First-principles data

formula & symmetry & system & method & result \\
\hline
delafossite copper(I) aluminate & R$\bar{3}$m & biaxially strained by +3% in the (10$\bar{1}$0) plane & r2SCAN & strain energy 25.67 meV/atom; ⟨σ$_∥$⟩ (tension positive) 13.06 GPa \\
LiNbO3-type zinc metastannate & - & biaxially strained by +2% in the (11$\bar{2}$0) plane & PET-OMAD-S+D3(BJ) (machine-learned potential) & strain energy 7.459 meV/atom; ⟨σ$_∥$⟩ (tension positive) 5.231 GPa \\
ScGe & Cmcm & +1.5% shear strain between [001] and [100] & PET-OMAD-S (machine-learned potential) & strain energy 1.305 meV/atom; shearing stress 1.521 GPa \\
trigonal AlGa$_2$PSb$_2$ & P3m1 & under uniaxial strain of +1.5% in the [1$\bar{1}$00] direction, other dimensions fixed & PET-OMat-S (machine-learned potential) & strain energy 1.814 meV/atom; uniaxial stress σ (positive in tension) 1.398 GPa \\
BaSr2CaTe4 & P2/m & +1% biaxial strain in the (100) plane & PBEsol & strain energy 1.236 meV/atom; ⟨σ$_∥$⟩ (tension positive) 0.539 GPa \\
B4N2PAs & R3m & +2.4% uniaxial strain along [11-20] & SevenNet-l3i5 (machine-learned potential) & strain energy 2.244 meV/atom; uniaxial stress σ (positive in tension) 3.282 GPa \\
BiSbSTe2 & Cm & +2% uniaxial strain along [010] & r2SCAN+D3(BJ) & strain energy 2.309 meV/atom; uniaxial stress σ (positive in tension) 1.195 GPa \\
monoclinic ZrHfS$_4$ & C2/m & -1.5% [010] uniaxial strain & rev-vdW-DF2 & strain energy 2.175 meV/atom; uniaxial stress σ (positive in tension) -1.994 GPa \\